Relaxed structures from a DFT study of these cases:
- an N dangling bond (backed by two Si) with added F near the interface of Si3N4 on the polar faces of GaN
- an N dangling bond (backed by two Si) near the interface of Si3N4 on the polar faces of GaN

They can include metastable forms and reference structures, such as a clean host or a free molecule. Learned potentials proposed many of the starting structures, and made any amorphous part.

A periodic cell (FGa75H20N146Si50, charge +2), relaxed in HSE06:
292
Lattice="11.4786 0 0 -0.4415 11.4701 0 -0.2932 -0.2245 23.9293" pbc="T T T"
H 7.205 10.342 0.015
N 10.145 1.238 0.435
N 0.029 6.634 0.533
N 9.182 4.404 0.679
N 3.834 2.722 0.836
N 0.758 3.57 0.831
N 6.125 4.991 0.756
N 2.162 8.865 0.83
N 10.533 9.643 0.783
N 4.304 11.093 0.775
N 1.678 0.444 0.891
N 3.051 5.781 0.918
N 8.302 7.361 0.921
N 5.262 8.09 0.892
N 6.975 1.995 1.026
N 7.408 10.421 0.999
Ga 8.769 2.521 1.275
Ga 9.225 10.973 1.323
Ga 0.386 1.698 1.373
Ga 10.949 4.886 1.415
Ga 4.765 6.281 1.42
Ga 1.763 7.047 1.375
Ga 10.128 7.845 1.35
Ga 0.831 10.175 1.398
Ga 6.508 0.244 1.493
Ga 3.387 0.909 1.461
Ga 5.641 3.23 1.454
Ga 2.566 4.073 1.477
Ga 7.845 5.568 1.457
Ga 3.91 9.34 1.498
Ga 7 8.622 1.555
N 0.348 1.746 3.337
N 8.801 2.512 3.281
N 10.963 4.838 3.333
N 10.103 7.85 3.309
N 9.214 10.942 3.296
N 6.525 0.193 3.428
N 3.47 0.952 3.406
N 5.638 3.276 3.399
N 2.562 4.006 3.411
N 7.87 5.553 3.376
N 4.809 6.325 3.383
N 1.688 7.094 3.351
N 3.904 9.37 3.413
N 0.811 10.128 3.361
N 7 8.618 3.457
Ga 1.676 0.455 3.994
Ga 10.087 1.235 4.004
Ga 7.008 2.002 3.963
Ga 3.886 2.738 4.048
Ga 0.792 3.517 4.006
Ga 9.209 4.279 3.99
Ga 6.101 5.048 4.036
Ga 3.02 5.812 3.99
Ga -0.059 6.605 4.02
Ga 8.348 7.339 4.017
Ga 2.119 8.866 4.028
Ga 10.524 9.648 3.98
Ga 7.457 10.424 4.021
Ga 5.228 8.093 4.061
Ga 4.333 11.157 4.073
N 7.004 1.99 5.932
N 9.212 4.278 5.936
N 3.019 5.807 5.95
N 10.526 9.649 5.935
N 1.684 0.459 5.961
N 10.09 1.224 5.959
N 3.896 2.744 5.989
N 0.805 3.512 5.956
N 6.111 5.038 5.97
N -0.069 6.583 5.962
N 8.34 7.346 5.956
N 5.224 8.097 5.992
N 2.127 8.876 5.971
N 7.452 10.414 5.965
N 4.337 11.161 6.008
Ga 6.558 0.21 6.602
Ga 3.44 0.964 6.63
Ga 0.376 1.732 6.627
Ga 8.76 2.494 6.588
Ga 5.672 3.245 6.596
Ga 2.571 4.027 6.606
Ga 10.976 4.791 6.595
Ga 7.884 5.557 6.569
Ga 4.779 6.304 6.606
Ga 1.708 7.086 6.597
Ga 10.1 7.879 6.602
Ga 7.002 8.624 6.581
Ga 3.891 9.37 6.617
Ga 0.805 10.152 6.622
Ga 9.214 10.911 6.615
N 8.758 2.496 8.539
N 5.666 3.236 8.548
N 10.991 4.789 8.546
N 7.879 5.564 8.505
N 1.716 7.085 8.539
N 6.995 8.624 8.523
N 6.547 0.193 8.562
N 3.445 0.965 8.583
N 0.389 1.727 8.598
N 2.576 4.018 8.564
N 4.786 6.287 8.553
N 10.108 7.902 8.55
N 3.891 9.354 8.555
N 0.816 10.147 8.592
N 9.214 10.908 8.573
Ga 9.204 4.298 9.128
Ga -0.057 6.6 9.138
Ga 8.334 7.353 9.121
Ga 5.235 8.081 9.142
Ga 10.086 1.226 9.194
Ga 6.994 1.976 9.185
Ga 3.897 2.748 9.213
Ga 0.83 3.512 9.239
Ga 6.128 5.016 9.155
Ga 3.012 5.799 9.199
Ga 2.132 8.857 9.218
Ga 7.444 10.395 9.185
Ga 4.32 11.139 9.175
Ga 1.704 0.441 9.282
Ga 10.544 9.676 9.28
N 8.345 7.372 11.038
N 10.067 1.24 11.136
N 9.2 4.334 11.054
N 6.144 4.979 11.112
N -0.059 6.63 11.06
N 5.247 8.039 11.082
N 4.282 11.086 11.113
N 6.995 1.955 11.156
N 3.899 2.751 11.178
N 0.832 3.526 11.243
N 3.008 5.796 11.156
N 2.146 8.827 11.179
N 7.433 10.387 11.156
N 1.72 0.424 11.267
N 10.554 9.736 11.315
Ga 10.959 4.864 11.648
Ga 6.482 0.148 11.707
Ga 8.776 2.559 11.696
Ga 7.877 5.618 11.709
Ga 4.804 6.245 11.699
Ga 10.091 7.892 11.727
Ga 7.001 8.582 11.701
Ga 3.932 9.275 11.739
Ga 0.353 1.708 11.848
Ga 5.675 3.211 11.759
Ga 1.672 7.049 11.807
Ga 3.495 0.951 11.858
Ga 2.608 4.042 11.899
Ga 9.131 10.996 11.855
Ga 0.924 10.099 11.992
H 3.772 1.113 13.448
H 0.216 1.527 13.396
N 6.119 -0.01 13.544
N 8.939 2.944 13.552
N 10.79 5.19 13.585
N 8.078 5.766 13.632
N 5.014 6.081 13.608
N 9.995 7.802 13.628
N 6.981 8.267 13.595
N 1.408 7.103 13.742
N 4.057 8.659 13.742
N 2.978 4.264 13.825
N 9.035 -0.01 13.936
N 5.589 3.116 13.882
H -0.026 4.523 14.002
N 1.556 9.784 13.96
H 6.567 3.357 14.083
Si 9.151 4.562 14.079
Si 8.399 7.406 14.15
H 4.265 9.595 14.121
Si 5.496 7.603 14.195
Si -0.225 6.82 14.263
Si 4.603 4.625 14.379
H 0.464 2.663 14.459
Si 2.388 8.321 14.479
H 9.333 10.964 14.481
Si 5.628 1.317 14.564
Si 6.974 11.163 14.614
Si 8.847 1.703 14.709
N 0.555 3.405 15.158
N 7.267 1.356 15.284
Si 2.156 3.935 15.301
Si 0.896 10.577 15.254
N 1.532 0.787 15.502
N 9.207 4.322 15.747
N 10.677 10.639 15.679
N 4.666 0.474 15.89
N 10.111 1.833 15.905
N 3.342 2.762 15.857
N 5.697 7.634 15.905
N 8.472 7.846 15.855
N 6.591 10.162 15.922
N -0.385 6.78 16.013
N 4.726 4.819 16.103
Si 10.612 3.457 16.174
N 2.814 8.03 16.173
Si -0.096 0.795 16.275
Si 3.032 1.167 16.257
H 9.047 5.111 16.357
N 1.959 5.268 16.416
Si 7.042 8.576 16.433
Si 9.809 7.575 16.896
Si 4.387 7.923 16.902
N 1.291 10.015 16.893
Si 5.286 10.866 16.909
Si 4.551 3.337 16.992
H 6.416 2.028 17.056
Si 3.459 5.394 17.215
Si 0.488 5.753 17.161
Si -0.359 10.189 17.299
N 4.244 9.58 17.506
N 11.08 4.208 17.613
Si 2.513 9.157 17.601
N 5.678 2.316 17.705
H 6.826 6.034 17.828
N 2.593 1.357 17.906
N 10.305 8.906 17.937
N -0.128 0.309 18.002
N 9.415 6.423 18.09
N 4.077 6.696 18.104
N 7.086 8.757 18.146
N 6.851 0.107 18.173
N 3.506 3.992 18.199
H 1.953 0.654 18.254
N 0.61 6.749 18.59
H 8.738 2.142 18.726
Si 7.943 5.978 18.786
Si 2.686 2.716 18.941
Si 7.376 10.347 18.875
N 9.668 2.202 19.127
Si 10.077 3.883 19.052
Si 5.908 1.259 19.156
N 8.374 4.42 19.34
N 2.126 8.839 19.331
Si 10.378 0.677 19.417
Si 10.577 6.509 19.379
N 8.987 10.665 19.502
Si 10.117 9.287 19.637
Si 6.508 8.104 19.704
Si 4.286 6.27 19.828
Si 1.613 7.26 19.937
N 4.995 -0.087 19.959
N 1.325 3.024 19.974
N 3.843 2.271 20.103
N 10.953 4.972 20.075
N 5.432 4.898 20.173
N 7.504 6.841 20.236
N 6.409 2.485 20.331
N 2.574 5.853 20.264
N 9.902 7.766 20.322
N 4.902 7.914 20.267
N 6.646 9.729 20.309
Si 7.123 4.045 20.433
N 2.157 0.314 20.494
Si 1.146 4.655 20.611
N -0.013 9.882 20.578
Si 1.73 10.057 20.568
Si 4.91 3.355 20.746
Si 3.79 0.717 20.799
Si 4.786 9.719 20.796
N 11.017 0.926 21.137
Si 1.154 1.593 21.051
H -0.369 10.692 21.098
Si 8.697 7.338 21.46
N 0.706 7.356 21.545
H 0.162 8.217 21.496
N 3.15 9.881 21.666
Si 7.245 10.01 21.911
N 8.448 0.223 22.073
N 7.366 4.302 22.171
N 0.796 4.827 22.323
N 8.196 8.693 22.331
N 4.527 3.621 22.406
N 9.557 6.005 22.351
N 5.538 10.115 22.403
N 4.084 0.93 22.476
Si 9.864 1.267 22.5
N 1.685 2.289 22.544
N 10.139 3.031 22.517
F 7.433 1.063 22.648
H 5.483 6.116 22.555
Si -0.159 6.229 22.638
Si 8.973 4.387 22.833
Si 5.788 4.721 22.93
Si 3.438 2.399 23.042
Si 0.393 3.352 23.039
Si 4.064 10.819 22.952
H 1.925 8.638 23.739
H 10.172 9.399 23.694
H 7.96 7.298 23.841
H 5.007 7.919 23.804
